DFT results

* (11-20) 4H-SiC with a nitrided SiO<sub>2</sub> dielectric, C atom (bonded to 4 Si at 1.87 to 1.90 Å; 2.2 Å into the 4H-SiC from the interface) in a stack: r²SCAN ΔSCF on HSE06 geometries (remark: atoms' shifts narrowly missed their lab check; one small model of the interface) core-level C 1s binding-energy shift (relative to the mean line inside the 4H-SiC) 0.15 eV
* amorphous SiO2 with 4.1 OH per nm², RuO4 adsorbed on a full inhibitor layer of methanesulfonic acid (bound by MeSO3H + OH* → CH3SO3* + H2O; 3.4 per nm²), less one molecule per cell,, 1.45 nm² cell: transition-state theory on rev-vdW-DF2//r²SCAN+rVV10 (remark: not checked against measurements; one patch of a glass that a learned potential made; the slab has a lower form; with estimated vibrations) Arrhenius activation energy of molecular desorption (250 °C) 0.36 eV, log10 of the rate constant of molecular desorption in s⁻¹ (150 °C) 11.0, log10 of the rate constant of molecular desorption in s⁻¹ (250 °C) 11.9, log10 of the rate constant of molecular desorption in s⁻¹ (350 °C) 12.4
* clean ruthenium (0001) surface, reaction Ru(chd)(CO)3 → C9H7O3Ru* + H* (by C-H scission; Ru(chd)(CO)3 = tricarbonyl(1,3-cyclohexadiene)ruthenium) at a full inhibitor layer of trimethoxy(propyl)silane (bound by Si(nPr)(OMe)3 → SiC6H15O3* + ½ H2; 1.9 per nm²), 1.57 nm² cell: r²SCAN+rVV10 (remark: an unconfirmed saddle; the inhibitors move aside, over an unknown barrier) Bader charge of the reacting Ru atom at the transition state 0.07 e, Bader charge of the reacting C atom at the transition state -0.11 e, Bader charge of the reacting H atom at the transition state -0.10 e
* HF<sub>2</sub>⁻ attack on a Si(GeH<sub>3</sub>)(OH)<sub>2</sub>-GeH<sub>3</sub> cluster representing SiGe with Si–Ge bond rupture in aqueous medium, 3 further explicit waters, etchant at 1 mol/L, associative path: ωB97M-V/SMD//B3LYP-D4 (remark: this method missed its lab check) electronic energy of the product complex relative to the separated reactants -154.8 kJ/mol
* amorphous ternary oxide containing gallium and zinc in a mole ratio of 2 to 1, Ga atom (neighbours O at 1.81, 1.87, 1.99 and 2.02 Å; nearest metal Ga at 3.05 Å; 1.84 Å from the defect) at an O vacancy (charge +1; the missing O was bonded to 3 Ga; nearest metals Ga at 1.8 Å, Ga at 1.8 Å, Ga at 2.6 Å, Ga at 3.5 Å and Ga at 3.5 Å): LAK on r²SCAN geometries (remark: a learned potential made the glass; this form is never the stable one in HSE06) net s spin on the atom (in its PAW sphere) 0.011 electrons, net p spin on the atom (in its PAW sphere) 0.016 electrons, net d spin on the atom (in its PAW sphere) 0.007 electrons
* attack of HF(aq) that breaks the Si–N bond of Si(NH<sub>2</sub>)(OH)<sub>2</sub>-N(SiH<sub>3</sub>)<sub>2</sub> (a cluster representing silicon nitride), 3 further explicit waters, etchant at 1 mol/L, associative path: r²SCAN-D4/SMD//B3LYP-D4 (remark: this method missed its lab check) Gibbs energy of the reactant complex relative to the separated reactants (25 °C) -10.3 kJ/mol, Gibbs energy of the first transition state relative to the separated reactants (Si-F forms, 25 °C) 17.3 kJ/mol, Gibbs energy of the first intermediate relative to the separated reactants (adduct, 25 °C) -35.2 kJ/mol, Gibbs energy of the second intermediate relative to the separated reactants (adduct, 25 °C) 25.7 kJ/mol, Gibbs energy of the third intermediate relative to the separated reactants (adduct, 25 °C) 12.5 kJ/mol, Gibbs energy of the fourth transition state relative to the separated reactants (Si-N breaks, 25 °C) 14.2 kJ/mol
* the first transition state in the aqueous cleavage of the Si-O bond of Si(CH3)2F-OSiH3 (a cluster model of a low-k organosilicate) by HF2⁻, 3 further explicit waters, etchant at 1 mol/L, associative path; at this point: Si-F forms: B3LYP-D4/C-PCM Si-O distance (bond to the leaving group) 1.657 Å, magnitude of the imaginary frequency 48 cm-1, Si-F distance (forming bond) 2.361 Å, angle between the forming bond and the bond to the leaving group 79 degrees
* bixbyite In2O3 (Ia-3), Cr on In's site, charge 0, spin 3/2, on the In site with 6 O at a mean 2.18 Å, about S6 symmetry, nucleus: Cr with 6 O at 2.05 Å, part of the defect and with the most spin: PBEsol on HSE06 geometries net spin on the atom (in its Voronoi cell) 2.726 electrons
* amorphous In-Ga-Zn oxide (In:Ga:Zn = 4:2:3), O atom (bonded to 2 In and 2 Zn at 2.03 to 2.15 Å), defect-free, quenched sample 6: r²SCAN with semicore states (remark: such values missed their lab check; a learned potential made the glass) quadrupole coupling C_Q of ¹⁷O 2.96 MHz
* a-Al<sub>2</sub>O<sub>3</sub> (7.2 OH/nm²), reaction [C4H9O3P]H* + Mo(NtBu)2(NMe2)2 → [C4H9O3P]Mo(NtBu)2(NMe2)* + HNMe2 (Mo(NtBu)2(NMe2)2 = bis(tert-butylimido)bis(dimethylamido)molybdenum) at a full inhibitor layer of butylphosphonic acid (bound by BuPO3H2 + OH* → PC4H10O3* + H2O; 5.4 per nm²), 1.11 nm² cell, gas at 10 Pa: transition-state theory on optB88-vdW//r²SCAN+rVV10 (remark: not checked against measurements; a chelated product may be lower; one patch of a glass that a learned potential made; the reference layer relaxed to a lower form; the slab has a lower form; with estimated vibrations) log10 of the reverse rate constant in s⁻¹ (250 °C) 9.4, Arrhenius activation energy of desorption of the gaseous product (250 °C) 0.31 eV, log10 of the rate constant of desorption of the gaseous product in s⁻¹ (250 °C) 10.6
* β-Ga<sub>2</sub>O<sub>3</sub> (space group C2/m) doped with 3.2×10²¹ cm⁻³ Ce (8.33% substitution on the Ga sublattice), periodic array of neutral dopants, site beside 6 O, at the undoped r2SCAN lattice, no spin-orbit coupling: LAK on r²SCAN geometries (remark: not checked against measurements; dopant states pin the Fermi level, so the carrier count is an estimate) band velocity relative to the undoped band's (corrected for the array's band folding, conduction band, at the level that one electron per dopant would reach) 0.91, spectral weight kept by the unfolded band (conduction band, at the level that one electron per dopant would reach) 70 %, share of the band on Ce (conduction band, at the level that one electron per dopant would reach) 13 %, share of the band on the replaced atom before doping (conduction band, at the level that one electron per dopant would reach) 4.0 %
* the gas-phase ion-pair formation e⁻ + IrO2Br2 → IrOBr2⁺ + O⁻ + e⁻: ωB97M-V//ωB97X-D3(BJ) (remark: not checked against measurements) thermochemical threshold energy at 0 K 11.03 eV
* interstitial of Se within the atomic layer of free-standing single-layer GaSe: r²SCAN+rVV10 with spin–orbit coupling (remark: such values missed their lab check) transition level above valence band (0/-1) 2.62 eV, transition level below conduction band (0/-1) -0.05 eV, transition level relative to the vacuum level (0/-1) -3.44 eV, transition level above valence band (-1/-2) 2.78 eV, transition level below conduction band (-1/-2) -0.21 eV, transition level relative to the vacuum level (-1/-2) -3.28 eV
* displacement of 3 H<sub>2</sub>O from [Sn(H<sub>2</sub>O)<sub>5</sub>]²⁺(aq) by C<sub>2</sub>H<sub>8</sub>N<sub>2</sub>(aq) to form [Sn(C<sub>2</sub>H<sub>8</sub>N<sub>2</sub>)(H<sub>2</sub>O)<sub>2</sub>]²⁺(aq), ligand, in any protonation state: ethylenediamine: DLPNO-CCSD(T)/CBS//B3LYP-D4 plus ωB97M-V/SMD solvation with no outer waters (remark: the same calculation in ωB97M-V/SMD missed its lab check; the method's mean absolute error on like measurements is 9.5 log units) log10 of the binding constant at 25 °C 17.4
* InGaZnO<sub>4</sub> in a low-density amorphous state at 5.24 g/cm³, nearest metal to an H on metal at an O vacancy holding one H (charge -1; with two electrons trapped on metals): LAK on r²SCAN geometries (remark: such values missed their lab check; a learned potential made the glass; some sites may ionize in a larger cell; some sites include a lasting rearrangement of the glass; most sites are probably less stable than at charge +1) size of the quadrupole coupling C_Q of ⁷¹Ga (mean over 15 sites where that is Ga) 17.6 MHz, size of the quadrupole coupling C_Q of ⁷¹Ga (lowest of 15 sites where that is Ga) 8.8 MHz, size of the quadrupole coupling C_Q of ⁷¹Ga (highest of 15 sites where that is Ga) 30.6 MHz, scatter (1σ) of the size of the quadrupole coupling C_Q of ⁷¹Ga (over 15 sites where that is Ga) 6.8 MHz, size of the quadrupole coupling C_Q of ⁷¹Ga (mean over the 12 sites where it's bonded to 3 O and 1 H) 18.5 MHz, size of the quadrupole coupling C_Q of ⁷¹Ga (mean over the 3 sites where it's bonded to 4 O and 1 H) 13.9 MHz
* calcium- and zirconium-codoped wurtzite AlN, with 8.33% and 8.33% of cation sites occupied, respectively, (0001) film at -1% biaxial strain, one quasi-random Al40Ca4Zr4N48 cell: GGA-PBEsol (remark: not checked against measurements) longitudinal sound speed along c at open circuit 9.38 km/s